Calculated properties

| Crystal | Space group | Case | Theory | Surface energy per unit area [J/m2] |
|---|---|---|---|---|
| cubic Fe₇Rh | Im3̄m, No. 229 | (321) facet | r²SCAN | 2.58 |
| RhNbO4 | I41md | (100) surface | r²SCAN | 1.06 |